MS1 gives tetragonal AlNi₆Te₂ [I4mm] (remark: doubtful: it includes the strain energy of another functional's geometry) an energy of formation of -0.30 eV/atom.
r2SCAN+D3(BJ) gives monoclinic C₇H₃F₂Bi [P2₁/m] an energy of formation of -0.12 eV/atom.
r2SCAN+rVV10 predicts that tetragonal NiGe₂SeTe₂ [I4/mmm] (remark: not the ground state; doubtful: it includes the strain energy of another functional's geometry) has an energy of formation of 0.06 eV/atom.
mBEEF predicts that orthorhombic RuW₄MoTa₆ [Imm2] (remark: doubtful: it includes the strain energy of another functional's geometry) has an energy of formation of -0.20 eV/atom.
HSE06 gives GaInO₃ II an energy of formation of -1.84 eV/atom.
PBEsol predicts that trigonal SbAl₄BAs₆ [P3m1] has an energy of formation of -0.07 eV/atom.
r2SCAN+rVV10 gives tetragonal Sn₄PdNiRu₂Ta₄ [I4̄] an energy of formation of -0.30 eV/atom.
WC gives triclinic NaSO₄ [P1̄] (remark: doubtful: it includes the strain energy of another functional's geometry) an energy of formation of -1.46 eV/atom.
PBEsol gives tetragonal TaBa₂GeO₆ [P4/mmm] an energy of formation of -2.67 eV/atom.
RPA@r2SCAN gives tetragonal Ta₂P [I4/mcm] an energy of formation of -0.65 eV/atom.
PBEsol predicts that tetragonal Pt₃CoFe₄ [P4/mmm] has an energy of formation of -0.14 eV/atom.
r2SCAN-L predicts that hexagonal Sc₄GaC₂Pb [P6̄m2] has an energy of formation of -0.69 eV/atom.